First-principles data

Task: estimate the PBE result for CaY₂Ge₂ (No. 127).
Answer: density of states within about 0.2 eV of the Fermi level 0.397 states/eV per atom

Q: What does PBE+D3(BJ) give for AgInBr4 (P3m1)?
A: The volume is 27.3 Å³ per atom.